Crystal  Space group  System  Theory  Result
LaCa3As3  R3c  -  HSE06  computed band-gap energy 1.06 eV
Cu2Te  Fm-3m  -  rev-vdW-DF2  magnetic moment per atom 0.00 μB/atom
Suzuki-phase FeNa6Cl8  -  double counting: following, kelvin: 600  PBEsol+DMFT at 600 K, paramagnetic  Eg (DMFT, paramagnetic) 3.6 eV; largest long-time local moment (z component, paramagnetic DMFT) 3.9 μ_B; maximum DMFT instantaneous local moment √⟨m_z²⟩ 3.89 μ_B
S2O2Cl6  P-1  -  PET-MAD, harmonic (on a structure that the potential relaxed and DFT didn't)  lowest Γ-point optical phonon frequency from a machine-learned potential (negative if imaginary) 27 cm⁻¹; highest zone-centre mode wavenumber from an ML force field neglecting LO/TO splitting 1215 cm⁻¹; lowest phonon frequency at cell-doubling wavevectors from a machine-learning potential (negative if imaginary) -2 cm⁻¹; maximum phonon frequency (machine-learning potential) 1217 cm⁻¹